Calculated properties

According to RPBE ΔSCF on r²SCAN+rVV10 geometries, a surface Si atom (bonded to 3 Co and 2 Si, and to O of the adsorbate; level with the adsorbate-free surface's top heavy atom) beside intact adsorbed N2O on bare CoSi2(111) slab whose topmost trilayer is Si–Co–Si (adsorbate coverage of 0.91 per nm²) (remark: its lab check passed, but had no case like this; at best metastable, as a reacted form is lower) has a Si 2p3/2 core-electron binding energy (CEBE) from E_F on a scale anchored to one measured line of 99.58 eV and a Si 2p3/2 binding energy shift relative to the substrate peak of 0.08 eV. At the r²SCAN ΔSCF on r²SCAN+rVV10 geometries level, a surface Si atom (bonded to F and 2 O, and to C of the adsorbate; 1.5 Å below the adsorbate-free surface's top heavy atom) beside reacted AlMe3 (split into C2H6Al (on F and O) and CH3 (on Si)) on a-SiO2 with F coverage of 4.1 nm⁻² (adsorbate coverage of 0.69 per nm²) (remark: its lab check passed, but had no case like this; one small patch, and a learned potential made the glass; the surface is metastable, as it has a lower form; other products may be lower) shows a Si 2p3/2 BE (vs. E_vac of the adsorbate-free surface, one-point calibration to experiment) of 108.86 eV, a Si 2p3/2 binding energy shift relative to the substrate peak of -0.64 eV, a ΔBE_initial(Si 2p3/2) vs. substrate peak of -0.71 eV and a Si 2p3/2 final-state shift vs. the substrate line of 0.07 eV. At the HSE06 ΔSCF on r²SCAN+rVV10 geometries level, a surface Si atom (bonded to 4 Si, and to Hf of the adsorbate; 1.6 Å below the adsorbate-free surface's top heavy atom) beside reacted HfCl4 (split into Cl2Hf (on Si) and 2 × Cl (on Si)) on clean Si(100)-p(2×2) surface with asymmetric dimers (adsorbate coverage of 0.85 per nm²) (remark: its lab check passed, but had no case like this; other products may be lower) shows a Si 2p3/2 BE (vs. E_vac of the adsorbate-free surface, one-point calibration to experiment) of 104.30 eV and a Si 2p3/2 binding energy shift relative to the substrate peak of 0.00 eV. At the r²SCAN ΔSCF on r²SCAN+rVV10 geometries level, a Si atom (in Cl3Si; bonded to 3 Cl, and to Cu of the surface) of reacted SiCl4 (split into Cl3Si (on Cu) and Cl (on Cu)) on Cu(111) (clean surface) (adsorbate coverage of 1.14 per nm²) (remark: its lab check passed, but had no case like this; other products may be lower) shows a Si 2p3/2 core-electron binding energy (CEBE) from E_F on a scale anchored to one measured line of 101.47 eV.